With rev-vdW-DF2, we obtain for Ba2Ag5LaSe5S (space group Cm) (+1% biaxial strain in the (010) plane) a theoretical minimum direct band gap of 1.064 eV.